Calculated properties

crystal & symmetry & system & theory & remark & result \\
\hline
4H-silicon carbide & - & N$_\text{C}$-N$_\text{C}$ associate, 4H polytype, charge 0, Cs symmetry, local vibrational mode: the highest of 2, in a phonon gap & r2SCAN & - & fraction of the mode's kinetic energy on the defect N atom that is farther from its nearest Si 0.53; kinetic energy fraction of the mode localized on a Si neighbor at 1.83 Å from the defect N 0.09; kinetic energy fraction of the mode localized on a Si neighbor at 1.84 Å from the defect N 0.07; mode KE fraction on one nearby C 0.07; inclination of the vibrational motion to the crystallographic c direction for the defect nitrogen whose closest silicon is farther away 81 ° \\
monoclinic hafnium oxide & P2$_{1}$/c & O$_\text{i}$-O$_\text{i}$ associate, charge +1, at a 3-fold site of O, C1 symmetry, local vibrational mode: the highest of 2 & r2SCAN & - & modal KE fraction (O neighbor, 1.40 Å from defect O) 0.28; share of the mode's kinetic energy (on the defect's O with the longer distance to its nearest O) 0.25; modal KE fraction (O neighbor, 1.48 Å from defect O) 0.24; share of the mode's kinetic energy (on the defect's O with the shorter distance to its nearest O) 0.21 \\
bixbyite In2O3 & Ia-3 & C on O's site next to W on In's site, charge +1, C1 symmetry, local vibrational mode: the highest of 2, mainly a stretch of W-C & r2SCAN & - & fractional contribution of the defect's carbon atom to the kinetic energy of the mode 0.92; kinetic energy fraction of the mode localized on a W neighbor at 1.83 Å from the defect C 0.03; vibration angle of the defect's C atom from a ⟨111⟩ direction 15 ° \\
ordered Hf$_{0.5}$Zr$_{0.5}$O$_{2}$ & Pc & C$_\text{O}$-Si$_\text{Hf}$ associate, polar orthorhombic phase, Hf and Zr in alternate (001) planes, charge +4, at a 4-fold site of O, C1 symmetry, local vibrational mode: the 2nd highest of 5, mainly a stretch of O-C & r2SCAN & - & fractional contribution of the defect's carbon atom to the kinetic energy of the mode 0.66; kinetic energy distribution (KED) fraction for the more strongly contributing of 2 O atoms located 1.28 Å from the defect C 0.27; mode kinetic energy fraction on O at 1.28 Å from the defect C atom (lower value of 2 such neighbors) 0.05 \\
wurtzite GaN & P63mc & Al on Ga's site next to interstitial F, charge +1, Cs symmetry, local vibrational mode: the 7th highest of 7, in a phonon gap & r2SCAN & - & fractional contribution of the defect's aluminum atom to the kinetic energy of the mode 0.46; fraction of the mode's kinetic energy on one N atom 1.87 Å from the defect Al atom 0.09; kinetic energy distribution (KED) fraction for the more strongly contributing of 2 N atoms located 1.85 Å from the defect Al 0.03; fraction of the mode's kinetic energy on one N atom 1.53 Å from the defect F atom 0.03; mode kinetic energy fraction on N at 1.85 Å from the defect Al atom (lower value of 2 such neighbors) 0.03; fractional contribution of the defect's fluorine atom to the kinetic energy of the mode 0.02 \\
quartz (silica) & P3$_{2}$21 & C$_\text{Si}$-S$_\text{O}$ associate, charge +1, C1 symmetry, local vibrational mode: the highest of 2, mainly a stretch of O-C & r2SCAN & - & fractional contribution of the defect's carbon atom to the kinetic energy of the mode 0.66; fraction of the mode's kinetic energy on one O atom 1.28 Å from the defect C atom 0.22; fraction of the mode's kinetic energy on one O atom 1.29 Å from the defect C atom 0.05; inclination to the c axis of the motion of the carbon atom in the defect 45 ° \\
diamond cubic Si & Fd-3m & interstitial H next to interstitial N, charge 0, C1 symmetry, local vibrational mode: the 3rd highest of 4 & r2SCAN & the structure may be metastable in r2SCAN & fractional contribution of the defect's nitrogen atom to the kinetic energy of the mode 0.70; fractional contribution of the defect's hydrogen atom to the kinetic energy of the mode 0.10; kinetic energy fraction of the mode localized on a Si neighbor at 1.70 Å from the defect N 0.10; kinetic energy fraction of the mode localized on a Si neighbor at 1.71 Å from the defect N 0.09; vibration angle of the defect's N atom from a ⟨111⟩ direction 1 ° \\
zincite (zinc oxide) & - & N$_\text{O}$-H$_\text{i}$ associate, charge 0, Cs symmetry, local vibrational mode: the 2nd highest of 3, a bend or wag of H across its bond to N & r2SCAN & - & fractional contribution of the defect's hydrogen atom to the kinetic energy of the mode 0.92; fractional contribution of the defect's nitrogen atom to the kinetic energy of the mode 0.03; kinetic energy fraction of the mode localized on a Zn neighbor at 2.03 Å from the defect N 0.02; inclination to the c axis of the motion of the hydrogen atom in the defect 84 ° \\
alpha-alumina & - & Y$_\text{Al}$-H$_\text{i}$ associate, charge +1, C1 symmetry, local vibrational mode: the highest of 3, mainly a stretch of O-H & r2SCAN & - & fractional contribution of the defect's hydrogen atom to the kinetic energy of the mode 0.94; fraction of the mode's kinetic energy on one O atom 0.99 Å from the defect H atom 0.06; inclination to the c axis of the motion of the hydrogen atom in the defect 40 ° \\
beta-Ga2O3 & C2/m & interstitial H next to interstitial O, charge +1, at a 3-fold site of O, C1 symmetry, local vibrational mode: the 2nd highest of 4, a bend or wag of H across its bond to O & r2SCAN & - & fractional contribution of the defect's hydrogen atom to the kinetic energy of the mode 0.96 \\
zinc blende Si$_{0.5}$Ge$_{0.5}$ & - & Si$_\text{i}$ defect, an ordered alloy, charge 0, C1 symmetry, local vibrational mode: the 3rd highest of 4, in a phonon gap & r2SCAN & - & fraction of the mode's kinetic energy on one Si atom 2.50 Å from the defect Si atom 0.38; fractional contribution of the defect's silicon atom to the kinetic energy of the mode 0.23; fraction of the mode's kinetic energy on one Si atom 2.35 Å from the defect Si atom 0.14; fraction of the mode's kinetic energy on one Si atom 2.37 Å from the defect Si atom 0.03; kinetic energy fraction of the mode localized on a Ge neighbor at 2.55 Å from the defect Si 0.03; mode KE fraction on one nearby Ge 0.02 \\
sinoite (disilicon dinitride oxide) & - & Vac$_\text{N}$-H$_\text{i}$ associate, charge -2, C1 symmetry, local vibrational mode: the only one, mainly a stretch of Si-H & r2SCAN & - & fractional contribution of the defect's hydrogen atom to the kinetic energy of the mode 0.97 \\